- HgGeF6 (R-3): DFT-LDA theoretical smallest direct gap 2.807 eV
- TaPtAl (F-43m): EV93 theoretical smallest direct gap 0.724 eV
- SrAgCO3F (P-6m2): rSCAN theoretical smallest direct gap 2.312 eV
- Ti2ZrHfS8 (P3m1): LC-ωPBE theoretical smallest direct gap 5.662 eV
- NaAgF2 (P21/m), +1% uniaxial strain along [100]: hybrid DFT (HSE06) theoretical smallest direct gap 3.197 eV
- arsenic triselenide (C2/m), -0.5% uniaxial strain along [010]: HSE06+D3(BJ) theoretical smallest direct gap 1.053 eV [experiment: unstrained As2Se3 (phase not stated): smallest direct gap = 2.0 eV (single crystal, 300 K, optical absorption)]
- Fr2ZnH4 (I4/mmm): hybrid DFT (HSE06) theoretical smallest direct gap 2.408 eV, hole mass (harmonic mean over directions) 1.091 m_e
- RbTlO (R3m): hybrid DFT (HSE06) theoretical smallest direct gap 2.475 eV, shear modulus (Hill average) 11.02 GPa, Young's modulus (Hill average) 28.89 GPa, elastic constant C11 44.42 GPa, elastic constant C12 24.52 GPa, elastic constant C13 10.50 GPa